Formula & Space group & Method & Bulk modulus [GPa] \\
\hline
Sn$_2$TiSe$_6$ & C2/m & rVV10 & 37 \\
CsCdSb & P4/nmm & PET-MAD-S 1.6 (machine-learned potential) & 19 \\
CsC$_4$N$_3$ & P$\bar{1}$ & DFT (PBEsol) & 9 \\
Nb$_2$TiMo$_4$ & R3m & SevenNet-l3i5 (machine-learned potential) & 209 \\
YHfN & P-6m2 & DFT (PBEsol) & 121 \\
BaYTe2 & R-3m, no. 166 & MACE-MPA-0 (machine-learned potential) & 45 \\
Fr$_2$PI$_4$Br & I4mm & PET-MAD-S 1.6 (machine-learned potential) & 11 \\
HfZr$_5$N$_6$ & P4/mmm & PET-OMat-S (machine-learned potential) & 239 \\